We ran r²SCAN on HfLuLiTe4 (P2/m, no. 10) and found that its net moment is 0.0 μB per atom.